First-principles data

Formula & Symmetry & Case & Theory & Remark & γ$_{surf}$ [J/m^2] \\
\hline
Ag$_8$Cd$_3$Ge$_4$WTe$_{12}$Se$_4$ & Cm, monoclinic & (100) facet & r²SCAN+rVV10 & - & 0.3 \\
SrLaO$_4$ & Amm2, orthorhombic & (015) facet & r²SCAN+rVV10 & may be polar & 0.7 \\
Cd$_{24}$Mg$_7$CaTe$_{32}$ & Fmm2, orthorhombic & (113) facet & DFT-r2SCAN & - & 0.4 \\
MnAs$_2$Se$_4$ & R$\bar{3}$m, rhombohedral & (0001) facet & r²SCAN+rVV10 & - & 0.1 \\
MgZn7Sn8As16 & I-4 & (100) surface & DFT-r2SCAN & may be polar & 0.8 \\
RbP$_3$O$_8$ & P$\bar{3}$, trigonal & (10$\bar{1}$2) facet & DFT-r2SCAN & - & 0.5 \\
BeCo$_2$ & I4/mmm, tetragonal & (001) facet & DFT-r2SCAN & - & 2.3 \\
Ni$_3$Zn$_2$SbO$_8$ & C2/m, monoclinic & (10$\bar{1}$1) facet & DFT-r2SCAN & - & 1.4 \\
VZr$_7$Sr$_8$O$_{24}$ & P$\bar{1}$, triclinic & (001) facet & DFT-r2SCAN & - & 1.2 \\
AlCo$_8$Zr$_3$ & R3m, rhombohedral & (02$\bar{2}$1) facet & DFT-r2SCAN & - & 2.4 \\
Sr3Zn4Ge4 & Immm & (015) surface & DFT-r2SCAN & - & 0.8 \\
Ta$_{12}$Gd$_3$SbO$_{36}$ & Cm, monoclinic & (010) facet & DFT-r2SCAN & may be polar & 1.6 \\